Simulation summary

Crystal	Symmetry	System	Method	Remark	Activation barrier for oxygen vacancy migration in three dimensions [eV]
double perovskite barium nickel tungstate	-	ion: O, by: vacancy, directions: 3	r²SCAN (on a learned potential's structures, which DFT didn't relax again where its forces were small, with any size correction from that potential's own relaxations)	-	1.67
barium orthostannate	P4/mmm, No. 123	ion: O, by: vacancy, directions: 3	r²SCAN (on a learned potential's structures, which DFT didn't relax again where its forces were small, with any size correction from that potential's own relaxations)	-	1.42
La3AlO6	Cmc21, No. 36	-	r²SCAN (on a learned potential's structures, which DFT didn't relax again where its forces were small, with any size correction from that potential's own relaxations)	-	1.72
rock-salt SrO	Fm-3m	ion: O, by: vacancy, directions: 3	r²SCAN (on a learned potential's structures, which DFT didn't relax again where its forces were small, with any size correction from that potential's own relaxations)	-	1.591
nickel tungstate	P2/c, No. 13	ion: O, by: vacancy, directions: 3	r²SCAN+U (on a learned potential's structures, which DFT didn't relax again where its forces were small, with any size correction from that potential's own relaxations)	here with no correction for the supercell's size	2.55
magnesium tantalate	P42/mnm, No. 136	-	r²SCAN (on a learned potential's structures, which DFT didn't relax again where its forces were small, with any size correction from that potential's own relaxations)	-	1.40
magnesium metagermanate ilmenite	-	ion: O, by: vacancy, directions: 3	r²SCAN (on a learned potential's structures, which DFT didn't relax again where its forces were small, with any size correction from that potential's own relaxations)	-	1.94
tungsten(VI) oxide	P21/c, No. 14	-	r²SCAN (on a learned potential's structures, which DFT didn't relax again where its forces were small, with any size correction from that potential's own relaxations)	here with no correction for the supercell's size	0.90
CuTiO3	P-1	-	r²SCAN+U (on a learned potential's structures, which DFT didn't relax again where its forces were small, with any size correction from that potential's own relaxations)	here with no correction for the supercell's size	1.32
Lu6WO12	R-3, No. 148	ion: O, by: vacancy, directions: 3	r²SCAN (on a learned potential's structures, which DFT didn't relax again where its forces were small, with any size correction from that potential's own relaxations)	-	0.97
TiO2-II	Pbcn	-	r²SCAN+rVV10 (on a learned potential's structures, which DFT didn't relax again where its forces were small, with any size correction from that potential's own relaxations)	here with no correction for the supercell's size	1.56
Ba3Ge4Ta6O26	P-62m, No. 189	ion: O, by: vacancy, directions: 3	r²SCAN (on a learned potential's structures, which DFT didn't relax again where its forces were small, with any size correction from that potential's own relaxations)	here with no correction for the supercell's size	3.09
Sr3Co2O6	C2/c	-	r²SCAN+U (on a learned potential's structures, which DFT didn't relax again where its forces were small, with any size correction from that potential's own relaxations)	here with no correction for the supercell's size	1.47
GdAlO3 perovskite	Pnma	ion: O, by: vacancy, directions: 3	r²SCAN (on a learned potential's structures, which DFT didn't relax again where its forces were small, with any size correction from that potential's own relaxations)	here with no correction for the supercell's size	0.62
Gd2B4O9	P-1	-	r²SCAN (on a learned potential's structures, which DFT didn't relax again where its forces were small, with any size correction from that potential's own relaxations)	here with no correction for the supercell's size	2.10
GdCuO2	R-3m	-	r²SCAN+U (on a learned potential's structures, which DFT didn't relax again where its forces were small, with any size correction from that potential's own relaxations)	here with no correction for the supercell's size	0.98
rhombohedral LaAlO3	R-3c	ion: O, by: vacancy, directions: 3	r²SCAN (on a learned potential's structures, which DFT didn't relax again where its forces were small, with any size correction from that potential's own relaxations)	-	0.76
SrW4O12	Im-3m, No. 229	ion: O, by: vacancy, directions: 3	PBEsol (on a learned potential's structures, which DFT didn't relax again where its forces were small, with any size correction from that potential's own relaxations)	-	0.73
HfSnO4	P2/c, No. 13	ion: O, by: vacancy, directions: 3	r²SCAN (on a learned potential's structures, which DFT didn't relax again where its forces were small, with any size correction from that potential's own relaxations)	here with no correction for the supercell's size	1.43
BaCoO2	P3121, No. 152	ion: O, by: vacancy, directions: 3	r²SCAN (on a learned potential's structures, which DFT didn't relax again where its forces were small, with any size correction from that potential's own relaxations)	-	1.07
TiGeO4	Cmmm, No. 65	-	r²SCAN (on a learned potential's structures, which DFT didn't relax again where its forces were small, with any size correction from that potential's own relaxations)	-	1.44
ScCrO3	R3c	ion: O, by: vacancy, directions: 3	r²SCAN (on a learned potential's structures, which DFT didn't relax again where its forces were small, with any size correction from that potential's own relaxations)	-	0.96
orthorhombic yttrium orthoferrite	Pnma, No. 62	-	r²SCAN+U (on a learned potential's structures, which DFT didn't relax again where its forces were small, with any size correction from that potential's own relaxations)	-	0.79
pseudobrookite-type cobalt dititanate	-	-	r²SCAN+U (on a learned potential's structures, which DFT didn't relax again where its forces were small, with any size correction from that potential's own relaxations)	-	1.47